Simulation summary

Crystal & Symmetry & System & experimental value & Method & Remark & Result \\
\hline
MgGeP2(010) surface & Pna21, orthorhombic & 12.2 Å thick & - & HSE06 & - & ionization potential (IP) 5.96 eV \\
HgZnMg2STe3 & Pmm2, orthorhombic & - & - & r²SCAN & - & V/N 29.8 Å³/atom \\
ordered Ta0.5Nb0.5P & Cm, monoclinic & - & - & MACE-MPA-0 (machine-learned potential) & - & B0 214 GPa \\
TiBi2AlO6 & R-3 & (11-20) surface, 11.1 Å film & - & PBE & - & EA 3.66 eV \\
Pt3NiAl6 & P3m1 & (11-20) surface, 8.3 Å film & - & PBE & doubtful & DOS within ~0.2 eV of EF 0.401 states/eV per atom \\
ZnWO4 & F-43m & V substituting for W, 12.5% V & - & PBEsol & - & M_tot per cell 1 Bohr magnetons; maximum local spin moment 0.199 Bohr magnetons \\
C40 CrSi2(0001) surface & - & 4.2 Å thick & CrSi2 (C40, P6222): work function 3.9 eV & r²SCAN & doubtful & work function Φ 4.32 eV \\
TeSeO6 & C2, monoclinic & - & - & PBE+D3(BJ) & - & V/N 13.1 Å³/atom \\
Sn & - & (001) slab, ca. 9 Å thick & - & r²SCAN & doubtful & work function Φ 4.06 eV \\
ordered Si0.75Ge0.25O2 & P3m1, trigonal & - & - & LDA & - & E_form -2.58 eV/atom \\
ordered Ga0.5Al0.5P & Cm, monoclinic & - & - & SevenNet-l3i5 (machine-learned potential) & - & V/N 20.8 Å³/atom \\
MoSeTe & P-3m1, trigonal & two-dimensional crystal, 3 monolayers & - & PBE+D3(BJ) & - & calculated Eg^dir 1.303 eV \\
Ti2Hf2N4Br3Cl & Pm, monoclinic & - & - & PBE+D3(BJ) & - & ρ 5.648 g/cc; avg. NN distance rNN 2.228 angstrom; length of lattice vector a 8.033 angstrom; b-axis length 3.446 angstrom; cell length c 9.239 angstrom; conventional unit-cell parameter β 115.7 degrees \\
Au2As3 & C2/m, monoclinic & - & - & HSE06 & - & calculated band-gap energy 0.34 eV \\
ordered PbSe0.5Te0.5 & R-3m, rhombohedral & substitutional Cl on the Se site (ClSe), 1 out of 7 & - & PBEsol & - & length of lattice vector a 4.448 angstrom; cell length c 21.80 angstrom; average distance from the impurity site to the 6 nearest atoms 3.190 angstrom; volume change per atom 0.367 % \\
HfO2 & P42/nmc, tetragonal & - & HfO2 (phase not stated): band gap 6.0 eV (gate dielectric) & PBE0@PBE & - & calculated band-gap energy 7.14 eV \\